{"formula": "Cl6Fr2In3Tl", "sg": "Amm2, no. 38", "xc": "HSE06", "remark": "doubtful: it includes the strain energy of another functional's geometry", "enthalpy of mixing ΔH_mix from the I4/mmm end members FrTl2Cl3 and FrIn2Cl3 [meV atom⁻¹]": -3.511}